DFT results

crystal  symmetry  case  method  remark  result
zincite (ZnO)  -  Ag–N complex (Ag_Zn–N_O), defect charge 0, C1 point symmetry  RPBE at r²SCAN's lattice  -  average distance between the defect N and its 3 neighbouring Zn atoms in a supercell of 72 lattice sites sampled at a single k-point 1.942 Å
zinc-blende GaP  F-43m  N on P's site next to O on P's site, charge 0, spin 1/2, about Cs symmetry, nucleus: P with 4 Ga at 2.35 to 2.38 Å, 5.51 Å from the atom with the most spin  HSE06  the isotropic part lacks core polarization  ³¹P isotropic hyperfine interaction a_iso 39.2 MHz; axial hyperfine parameter b of phosphorus-31 (with A∥ = a + 2b) 4.09 MHz
monoclinic HfO2(010) between Mo(110) electrodes  -  O atom (bonded to 1 Al at 1.93 Å, 2 Hf at 2.10 to 2.16 Å and 1 Mo at 2.33 Å; bonded to the added Al; 1.6 Å into the monoclinic HfO2(010) from the electrode's outer plane) at Al on Mo's site (in the electrode's outer plane) in a stack  PBEsol ΔSCF on r²SCAN geometries  atoms' shifts narrowly missed their lab check; one small model of the interface; the oxide's binding energies are probably too high  O 1s BE (vs. E_F, calibrated to one measured line) 531.12 eV
alpha-quartz SiO2  -  B–Cu complex (B_Si–Cu_i), charge 0, atom: O with 1 B at 1.52 Å, 1 Si at 1.62 Å and 1 Cu at 2.04 Å, 1.5 Å from the defect  r²SCAN ΔSCF  such values missed their lab check  change in oxygen 1s binding energy from its perfect-crystal value -0.60 eV; initial-state component of the oxygen 1s XPS chemical shift, referenced to the defect-free host -0.21 eV; final-state contribution to the O 1s core-level shift relative to the perfect crystal -0.39 eV
Pt(CH2CHCH2)2* → Pt(CH2CHCH2)(CH2CHCH)* + H* on Si-terminated PtSi(011) (b < a < c) with 15.8 Si nm⁻² preadsorbed  -  surface cell area 1.58 nm²  rev-vdW-DF2  this method missed its lab check on clean surfaces' barriers; the surface itself rearranges; the layer rearranges into a higher form than its reference, and a lower one may exist; the search may have missed a lower arrangement of the layer  activation energy from the adsorbed reactant 1.43 eV; transition-state energy relative to the gas-phase reactant -1.52 eV
HI(ads) → H(ads) + I(ads) over Mo(110) at 1.8 nm⁻² CH2CHCHCH2 precoverage  -  surface cell area 1.12 nm²  RPBE//rev-vdW-DF2  the layer has a lower arrangement that the search missed; the saddle is mainly another motion than the bond's breaking  activation energy from the adsorbed reactant 0.09 eV; E_TS − E(separately adsorbed products) 2.61 eV
a shorted capacitor of polar (Pca21) HfO2 (001) between LaO-ended LaNiO3(001) electrodes  -  8 cation planes thick, cubic perovskite LaNiO3 strained to fit the film, abrupt single-domain model, polarization counted from cubic fluorite  PBEsol on r²SCAN+rVV10 geometries  not checked against measurements; the electrode is strained by up to 6.6%; an electrode reconstructed  out-of-plane electric field E_z inside the film (negative if antiparallel to P) -1.8 MV/cm
gas-phase abstraction Ru(C2H5)Cp(CO)2 + F → Ru(C2H4)Cp(CO)2 + HF  -  -  ωB97M-V//ωB97X-D3(BJ)  this method missed its lab check on transition metals' reaction enthalpies  ΔH_r(T = 298 K) -177.7 kJ mol⁻¹; reaction free energy ΔG at 100 °C and 1 bar -188.1 kJ mol⁻¹; reaction free energy ΔG at 200 °C and 1 bar -191.2 kJ mol⁻¹; reaction free energy ΔG at 300 °C and 1 bar -194.4 kJ mol⁻¹; reaction free energy ΔG at 400 °C and 1 bar -197.7 kJ mol⁻¹
the gas-phase ligand exchange SiH2ClCH3 + AlH3 → SiH3Cl + AlH2(CH3)  -  -  PBE0-D3(BJ)//ωB97X-D3(BJ)  not checked against measurements  activation enthalpy at 298 K relative to the separated reactants on the singlet surface 61.5 kJ mol⁻¹
bare θ-TaN(0001), ending in Ta  -  surface Ta atom (bonded to H and 3 N; level with the adsorbate-free surface's top heavy atom) beside reacted MeOH (split into CH3O (on Ta) and H (on Ta)), surface concentration Γ = 1.12 nm⁻²  RPBE ΔSCF on r²SCAN+rVV10 geometries  its lab check passed, but had no case like this; the surface is metastable, as it has a lower form; its calibration, in a metal, may not carry over; other products may be lower  Ta 4f7/2 binding energy (referenced to the Fermi level, calibrated to one measured line) 22.53 eV
CoSi2  Fm-3m  decohesion at a (111) layer of tin atoms substituting for silicon, fluorite prototype, 2.05 Sn/nm² or 1 per 4 primitive cells in the plane, uncharged cell, cleavage between planes with d = 1.53 Å, Si outermost on both fracture surfaces  r²SCAN  -  rigid separation energy in the large-separation limit 3.067 J/m²
AlRu  Pm-3m  vacancy-assisted Cr migration, substitutional on the Al site, paired with V_Al  RPBE on r²SCAN geometries  -  local magnetic moment on Cr in the transition state 0 Bohr magnetons